| Compound | Symmetry | Case | Method | Remark | Result |
|---|---|---|---|---|---|
| Ti4Co7Ge6 | Im-3m | - | DFT-HSE06 | doubtful: the average over energy may be far from the value at the Fermi level itself, and can even change the other way | density of states within about 0.4 eV of the Fermi level 0.636 states/eV per atom |
| SrAu2AgZn2 | P-3m1 | - | HISS | doubtful | density of states within about 0.4 eV of the Fermi level 0.346 states/eV per atom |
| Rh5Co7 | P3m1 | Ir atom occupying a Co lattice site (Ir_Co) (site 1 of 7), 14.3% Ir substitution | optB86b-vdW | - | density of states within about 0.4 eV of the Fermi level 1.273 states/eV per atom; spin polarisation near the Fermi level -10.48 %; net spin moment of the cell 11.38 μB; largest spin moment on one atom 1.792 μB |
| Zr2Nb2CN | P4mm | - | rev-vdW-DF2 | - | density of states within about 0.4 eV of the Fermi level 0.741 states/eV per atom |
| NbSe5 | - | Br atom occupying a Se lattice site (Br_Se) (next to 1 Nb and 2 Se) in a sheet, 1-in-30 replacement | r²SCAN-L | - | density of states within about 0.4 eV of the Fermi level 0.351 states/eV per atom |
| LaAl3Ge2 | P63/mmc | neutral Ge vacancy, 48-atom cell | N12 | - | density of states within about 0.4 eV of the Fermi level 0.472 states/eV per atom |
| YPd2Zn4 | P4_2/mnm | - | DFT-r2SCAN | - | density of states within about 0.4 eV of the Fermi level 0.347 states/eV per atom |
| A15 chromium metal | - | Sb at a substitutional site (Sb_Cr) (14-fold site), 1-in-32 replacement | r²SCAN+SOC | - | density of states within about 0.4 eV of the Fermi level 0.757 states/eV per atom |
| MnCo4Ga3 | Pmmm | neutral Ga-on-Mn antisite defect (Ga_Mn), calculated in a cell of 32 atoms | optPBE-vdW | - | density of states within about 0.4 eV of the Fermi level 0.585 states/eV per atom; spin polarisation near the Fermi level 23.61 %; net spin moment of the cell 14.12 μB; largest spin moment on one atom 3.089 μB |
| BaPd6Si4 | P-6m2 | - | r²SCAN+D3(BJ)+SOC | - | density of states within about 0.4 eV of the Fermi level 0.388 states/eV per atom |
| CaAg6In6 | C2/m | neutral C interstitial (C_i), calculated in a cell of 26 atoms | DFT-r2SCAN | - | density of states within about 0.4 eV of the Fermi level 0.306 states/eV per atom |
| Hf3Rh2Al3 | P-62m | neutral Rh-on-Hf antisite defect (Rh_Hf), calculated in a cell of 24 atoms | r²SCAN+D3(BJ)+SOC | - | density of states within about 0.4 eV of the Fermi level 0.495 states/eV per atom |
| SrAl | Cmcm | Sn atom occupying an Al lattice site (Sn_Al) (4-fold site), 1-in-16 replacement | DFT-r2SCAN | - | density of states within about 0.4 eV of the Fermi level 0.701 states/eV per atom |
| La2Co2Si | R-3m | neutral native La interstitial (La_i), calculated in a cell of 35 atoms | TM | - | density of states within about 0.4 eV of the Fermi level 1.042 states/eV per atom |
| Ge2MnTe4 | R-3m | Bi substituting for Mn, 1 in 4 | r²SCAN+rVV10 | - | density of states within about 0.4 eV of the Fermi level 0.390 states/eV per atom; spin polarisation near the Fermi level 39.76 %; net spin moment of the cell 10.56 μB; largest spin moment on one atom 4.097 μB |
| CuMoO4-III | P-1 | Li substituting for Mo, 1 in 4 | DFT-PBEsol | not the ground state | density of states within about 0.4 eV of the Fermi level 0.335 states/eV per atom; spin polarisation near the Fermi level -14.86 %; net spin moment of the cell 2.981 μB; largest spin moment on one atom 0.841 μB |